We ran r²SCAN+D3(BJ)-ATM+SOC on VTi2Si2Ge in No. 65 and found that its DOS within ~0.4 eV of E_F is 0.602 states/eV per atom.
We ran PET-MAD-S 1.6 (machine-learned potential) on ordered Cs1.5Rb0.25K0.25AuP in No. 8 and found that its shear modulus (VRH average) is 6.64 GPa, its VRH Young's modulus is 17.84 GPa, its maximum phonon frequency at Γ (simulation cell) is 283.7 cm⁻¹, its E_mix (ref. Cs3KAu2P2 and Cs3RbAu2P2, both Pm) is -0.234 meV atom⁻¹, its ν_VRH is 0.343 and its longitudinal sound velocity v_l (polycrystalline) is 2.226 km/s.
We ran optB88-vdW on a substitutional La impurity at the Nb site (LaNb) in A15 AuNb3 (4.17% La doping) and found that its DOS within ~0.4 eV of E_F is 1.086 states/eV per atom.
We ran BEEF-vdW on Ba2Mg4Sn3Sb in P-4m2 and found that its DOS within ~0.4 eV of E_F is 0.238 states/eV per atom.
When a (311)-oriented surface of Ir (t_film = 3.5 Å) is calculated with GGA-PBEsol, the surface energy per unit area is 3.25 J/m².
We ran PET-OMat-S (machine-learned potential) on a neutral Ga-on-Sb antisite (GaSb) in GaB4P4Sb in No. 82 (40-atom supercell, elemental reference states) and found that its defect formation energy is 0.83 eV.
When Fe substituting for Ni in MgCeNi4 in F-43m (1 in 32) is calculated with r²SCAN, the substitutional energy is 0.80 eV.
When ordered Hf0.5Zr0.5Ni2Cu3 in No. 71 is calculated with r²SCAN, the mass per unit volume is 9.418 g/cc, the ⟨d_NN⟩ is 2.445 Å, the unit-cell parameter a is 4.722 Å, the b is 8.089 Å, the length of lattice vector c is 8.177 Å and the average distance from Zr to its 6 nearest neighbors is 2.736 Å.
We ran SCAN on the (010) surface of InAl4As3Sb2 in Imm2 (8.4 Å film) and found that its E_vac − E_CBM is 4.11 eV.
When a film, in (100) orientation, of Cu2CeSi2 (with a thickness of about 8 Å) is calculated with MS0, the work function φ is 3.90 eV.
When the (11-20) surface of ScHf2Zr4 in R-3m (6.4 Å film) is calculated with HSE (remark: doubtful: it includes the strain energy of another functional's geometry), the surface energy per unit area is 1.74 J/m².
We ran HSEsol on a (100)-oriented surface of CoZr3Ge2 in No. 62 (t_film = 10.6 Å) and found that its computed bandgap is 0.00 eV.